Computed values

| Crystal | System | Functional | Remark | Result |
|---|---|---|---|---|
| amorphous Hf2Si2O5N2 | reaction Hf-O + H2 → Hf-H + H-O of one molecule with one Hf-O bond, lowest found in a search over such bonds | r2SCAN+rVV10 | this method missed its lab check on reaction energies; a learned potential made the glass; the search is unsure in glasses with a metal | reaction energy (from the free gas and the empty glass, negative if favourable) -0.28 eV |
| elementary step TiI4* + H* → TiI3* + HI* on Si/Ti-terminated Ti5Si3(0001) | - | rev-vdW-DF2 | this method puts whole depositions too far uphill; the program warned about an electronic state | reaction energy (each species adsorbed separately) 1.26 eV |
| H2(a) → 2 H(a) over Mo(321) predosed with Br to 7.2 atoms/nm² | surface cell area 1.11 nm² | RPBE//rev-vdW-DF2 | not checked against measurements | reaction energy (each species adsorbed separately) -1.27 eV |
| amorphous La2O3 | reaction La-O + NH3 → La-NH2 + H-O of one molecule with one La-O bond, at one 2.55 Å bond picked for a low transition state, with the attacked La bonded to 6 O, and the leaving O to 4 La at angles of 89°, 94° and 122° to the bond | rev-vdW-DF2 on r2SCAN+rVV10 geometries | the same calculation in r2SCAN+rVV10 missed its lab check on reaction energies; a learned potential made the glass; other bonds change too; the search is unsure in glasses with a metal; the attacked bond doesn't fully break | reaction energy (from the free gas and the empty glass, negative if favourable) -0.14 eV |
| otherwise clean GaN(10-10), with one Sc atom in the nearest like top site that isn't bonded to the site | reaction CH3* + H* → CH4(g) (recombinative desorption) at two bonded surface atoms (Ga-CH3 and N-H), 1.32 nm² cell | rev-vdW-DF2//r2SCAN+rVV10 | not checked against measurements | reaction energy (to the separated products) 1.51 eV; reaction energy (to the adsorbed products, before desorption) 1.09 eV; desorption energy of the gaseous product 0.42 eV |
| the reaction Al(CH3CH(CH2)CH3)(hfac)* → Al(hfac)* + CH3CH(CH2)CH3* on Al/Cu-terminated η2-CuAl(001) (axes b < c < a) | hfac: hexafluoroacetylacetonate | rev-vdW-DF2 | this method puts whole depositions too far uphill | reaction energy (each species adsorbed separately) 0.61 eV |
| Ge(111), with one H on each top Ge atom | etch step (*Ge)SiHCl2 → *GeH + SiCl2(g) (SiCl2 leaving), 1.25 nm² cell | r2SCAN+rVV10 | this method missed its lab check on desorption | reaction energy (to the separated products) 2.15 eV |
| β-Si3N4(0001) with 6.0 NH2 and 6.0 NH per nm² | etch step (*N)2(*NH)Si(NH2) + HCl(g) + H2O(g) → (*N)2(*NH)SiCl + H2O(g) + NH3(g) (HCl replacing NH2, with H2O as the proton's relay), 1.50 nm² cell | HSE06-D3(BJ)//r2SCAN+rVV10 | not checked against measurements | reaction energy (from the separated reactants to the separated products) -0.48 eV; reaction energy (from the separated reactants to the adsorbed products, before desorption) -1.25 eV; desorption energy of both gaseous products 0.77 eV |
| Ta(HI)(NH)I4(ads) → Ta(NH)I4(ads) + HI(ads) on ε-TaN(10-11) (N termination) | - | RPBE//rev-vdW-DF2 | this method puts whole depositions too far uphill | reaction energy (each species adsorbed separately) -2.91 eV |
| otherwise clean Si0.5Ge0.5(001)-2×1 with its in-plane lattice constant fixed to that of Si (strain −2.0%) | reaction Al(CH3)2* → AlCH3* + CH3* (decomposition of an adsorbed fragment; the group's CH3 moves to a surface Si atom that is three or more bonds from its site, and its Al atom bonds to a surface Si atom that is two bonds from its site) at the two atoms of one dimer (Si-Al(CH3)2 and Si-CH3), 2.36 nm² surface cell | rev-vdW-DF2//r2SCAN+rVV10 | not checked against measurements; a state with two lone dangling bonds may have a lower, spin-polarized form; one random arrangement of the alloy; the initial surface has a lower form; the surface rearranged as it relaxed | reaction energy -0.68 eV |
| CH3CCHCCH3* → CH3CCHCCH2* + H* on the Al-terminated Ni2Al3(10-11) surface | - | r2SCAN+rVV10//rev-vdW-DF2 | not checked against measurements | reaction energy (each species adsorbed separately) 0.09 eV |
| the reaction AlH* → Al* + H* on Al-terminated D023-ZrAl3(110) | - | RPBE//rev-vdW-DF2 | this method puts whole depositions too far uphill | reaction energy (each species adsorbed separately) -0.19 eV |
| Si(100)(2×1) with two F atoms per dimer (one on each Si) | etch step (*Si)2SiF2 + Cl2(g) → (*Si)SiClF2 + *SiCl (Cl2 breaking the Si-Si back bond; once the site has reacted with 1 F2), 1.18 nm² surface cell | RPBE//r2SCAN+rVV10 | not checked against measurements; the molecule's second half may instead land elsewhere or escape | reaction energy (from the separated reactants to the product) -1.25 eV |
| β2(2×4) reconstruction of otherwise bare GaAs(001) | reaction SiH3* → SiH2* + H* (decomposition of an adsorbed fragment; the group's H moves to a surface As atom that is three or more bonds from its site, and its Si atom bonds to a surface Ga atom that is two bonds from its site) at a threefold atom at the trench's edge and the dimer atom that it bears (Ga-SiH3 and As-H), 2.55 nm² surface cell | ωB97M-V//r2SCAN+rVV10 | not checked against measurements | reaction energy 0.98 eV |
| the reaction CNH2* → CNH* + H* on Mo/Si-terminated tetragonal MoSi2(110) | - | r2SCAN+rVV10//rev-vdW-DF2 | not checked against measurements | reaction energy (each species adsorbed separately) 0.74 eV |
| silicon (amorphous, hydrogenated, 10 at.% H, cell formula H12Si108) | reaction Si-H + H2S → Si-SH + H2 of one molecule with one Si-H bond, representative 1.5 Å Si–H bond, attacked Si with 1 H + 3 Si neighbours, leaving H with 1 Si | rev-vdW-DF2 on r2SCAN+rVV10 geometries | the same calculation in r2SCAN+rVV10 missed its lab check on reaction energies; a learned potential made the glass; some cells of the glass have a lower form | reaction energy (from the free gas and the empty glass, with the by-product removed to the gas, negative if favourable) -0.25 eV |
| bare Cu2O(111) | reaction Si2Cl6 → SiCl3* + SiCl3* (dissociative adsorption; SiCl3 = trichlorosilyl), 1.24 nm² cell | RPBE//r2SCAN+rVV10 | not checked against measurements; other bonds change too | reaction energy (from the separated reactants to the product) -0.85 eV |
| pristine Ta(110) surface | reaction TiCl3* → TiCl2* + Cl* (further dissociation; following TiCl4 → TiCl3* + Cl*; the grafted Ti is bonded to four Ta of the surface), 1.23 nm² surface cell | rev-vdW-DF2//r2SCAN+rVV10 | not checked against measurements | reaction energy (to the product, at the best site found) -0.24 eV |
| pristine Ir(111) surface | reaction WCl4* → WCl3* + Cl* (further dissociation; following WCl5 → WCl4* + Cl*; the grafted W is bonded to four Ir of the surface), 1.02 nm² surface cell | rev-vdW-DF2//r2SCAN+rVV10 | not checked against measurements | reaction energy -0.09 eV; reaction energy (to the product, at the best site found) -0.14 eV |
| fluorinated (0001)-oriented alpha-phase Al2O3, fluorine areal density 15.3×10¹⁴ cm⁻² | ligand transfer F* + Si(CH3)3(OCH3) → OCH3* + SiF(CH3)3, which hands OCH3 to a top Al atom (originally bonded to 3 O and 3 F), 1.37 nm² surface cell | ωB97M-V//r2SCAN+rVV10 | not checked against measurements; a surface atom is also pulled from its site | reaction energy (from the separated reactants to the adsorbed products, before desorption) 1.28 eV |
| bond scission of adsorbed NHN that gives N2* and H* on platinum (111) | - | optB88-vdW//rev-vdW-DF2 | not checked against measurements | reaction energy (each species adsorbed separately) -0.96 eV |
| α-cristobalite SiO2(101) with 4.9 single silanols per nm² | reaction O-H* + V(NEtMe)4 → O-V(NEtMe)3* + HNEtMe (first ligand exchange), 1.63 nm² cell | rev-vdW-DF2//r2SCAN+rVV10 | not checked against measurements; other bonds change too | reaction energy (from the separated reactants to the separated products) -1.22 eV; reaction energy (from the separated reactants to the adsorbed products, before desorption) -1.76 eV; desorption energy of the gaseous product 0.54 eV |
| amorphous MgSiO3 | reaction Mg-O + NH3 → Mg-NH2 + H-O of one molecule with one Mg-O bond, at one 1.97 Å bond picked for a low transition state, with the attacked Mg bonded to 4 O, and the leaving O to 1 Si and 2 Mg at angles of 91° and 141° to the bond | r2SCAN on r2SCAN+rVV10 geometries | the same calculation in r2SCAN+rVV10 missed its lab check on reaction energies; a learned potential made the glass; other bonds change too; the search is unsure in glasses with a metal; the attacked bond doesn't fully break | reaction energy (from the free gas and the empty glass, negative if favourable) 0.03 eV |
| surface reaction SiH3Cl* → SiH3* + Cl* over Si-terminated TaSi2(10-12) with a preadsorbed Cl density of 9.2 per nm² | surface cell area 1.53 nm² | rev-vdW-DF2 | not checked against measurements; the surface itself rearranges; the layer rearranges into a lower form than its reference; the layer rearranges into a higher form than its reference, and a lower one may exist; an adsorbed state may be short-lived; the layer has a lower arrangement that the search missed; may include a further rebuilding of the surface; the layer is metastable | reaction energy (each species adsorbed separately) 1.31 eV |